DFT results

crystal & space group & case & method & result \\
\hline
MgNiAs & Pnma & - & DFT-r2SCAN & free-carrier plasma energy without interband screening 3.82 eV; smallest principal value of unscreened ħω_p 2.39 eV; first (lowest) plasmon energy 17.90 eV; solar absorptance of an opaque sample 52 %; daylight transmittance of a 10 nm film 35 %; width of the photon-energy range with hyperbolic dispersion 0.00 eV \\
La₄SnGeO & Cmcm & - & DFT-r2SCAN & main component Vzz of the EFG tensor at O 1.05 ×10²¹ V/m²; ηQ(O) 0.23; O quadrupolar coupling constant CQ (absolute value) 0.649 MHz; highest pure quadrupole resonance frequency of oxygen 0.193 MHz \\
Ba₂Y₃Se₆ & C2/m & - & r2SCAN+rVV10 & DOS(EF) 0.27 per eV per atom \\
LaZnIn₃ & I4mm & - & DFT-r2SCAN & plasma frequency ωp 3.41 eV; square root of the mean-square Fermi velocity 7.37 ×10⁵ m/s; bulk resistivity × electron mean free path 33.1 ×10⁻¹⁶ Ω m²; smallest intraband plasma frequency 2.20 eV; maximum plasma frequency 3.87 eV; resistivity × MFP along the best axis 26.8 ×10⁻¹⁶ Ω m² \\
CoIn2 & P4/mmm & - & DFT-r2SCAN & first-neighbor distance r(Co–In) 2.67 Å \\
Mg₂Pd₃O₈ & C2/m & - & DFT-r2SCAN & per-atom electron population of the occupied Pd(4d) states 7.8; centroid of the occupied Pd 4d PDOS (E_VBM = 0) -4.01 eV; per-atom electron population of the occupied O(2p) states 5.0; centroid of the occupied O 2p PDOS (E_VBM = 0) -3.33 eV \\
ScPdAuIn & F-43m & 197Au Mössbauer spectrum & DFT-r2SCAN & quadrupole splitting ΔEQ of Au 0.00 mm/s \\
C18H4F10N2O & P1 & - & DFT-HSE06 & calculated E_gap 2.43 eV \\